Formula	System	Functional	Remark	ΔE_IS(F 1s) relative to F bonded to Cl in gaseous ClF₃, averaged over 3 such F atoms [eV]
hydroxylated (0001) slab of wurtzite ZnO (bridging OH: 5.6 nm⁻²)	F atom (in ClF2; bonded to Cl; accepting an H bond from O) of reacted ClF3 (split into ClF2 (on O and Zn) and F (on Zn)), 0.92 nm⁻² coverage	r2SCAN ΔSCF on r2SCAN+rVV10 geometries	not checked against measurements; the slab has an unscreened polarization field; other products may be lower	-2.90